r²SCAN+U run on Ba2CeMnO5 [Cmc21] finished: max. atomic moment = 3.96 Bohr magnetons, magnetization = 0.00 T, magnetic energy difference ΔE = E_other − E_FM (lowest-energy other order) = -27 meV per magnetic atom
r2SCAN run on monoclinic Li23CuNb8O32 [Cm], gap: HSE06, wavelength: 589, thickness: 500 finished: theoretical Kane energy parameter of the lowest vertical band-to-band transition = 0.01 eV
r2SCAN run on TaW7 [Im-3m] finished: net spin moment = 0.00 μB per atom
PBEsol run on hexagonal Ti3GeN2 [P63/mmc], dilute solid solution of boron finished: enthalpy of solution of B substituting for N = -0.04 eV, ΔH_sol(B on N site) at saturation = 1.02 eV, volume change per B atom substituting for N = 4.6 Å3
r2SCAN run on orthorhombic Mg3ZnS4 [Pmn21] finished: theoretical energy gap = 3.77 eV
r2SCAN run on tetragonal MnCoAl [I4mm] finished: rigidity modulus = 82 GPa, Young's modulus E = 209 GPa
r²SCAN+rVV10 run on rhombohedral Rb4SnCl6 [R-3c] finished: bulk modulus B = 18 GPa
r²SCAN+D4 run on rhombohedral Au2Sb3 [R-3m] finished: volume per atom = 24.0 Å^3/atom